compound; space group; case; method; remark; result
beta-cristobalite SiO₂; #122; +3.6% shear strain between [110] and [001]; r2SCAN; -; "energy relative to the unstrained structure 1.638 meV atom⁻¹; shear stress 0.893 GPa"
hexagonal BiNiPd; #189; -; HSE06; -; softest optical mode frequency at q = 0 (negative if unstable) 35.90 1/cm
In3CuCl4; I-42m; -; mBEEF; -; direction-averaged hole mass m_h (harmonic mean) 2.978 m₀
trigonal SnGePb₆; #156; -; AM05; doubtful: it includes the strain energy of another functional's geometry; heat of formation 0.31 eV/atom
K3SbTe3; R3m; -; evGW0@PBEsol; -; calculated lowest direct band-gap energy E_dir 1.972 eV
monoclinic GaLaSe₂; #4; -; PBE0; -; calculated lowest direct band-gap energy E_dir 1.870 eV
tetragonal Zn₃MnTe₄; #111; -0.8% biaxial strain in the (110) plane; PBEsol; -; net magnetization 0.00 μ_B/atom
CaCdZn3Se5; Imm2; -; HSE06; -; calculated bandgap 2.15 eV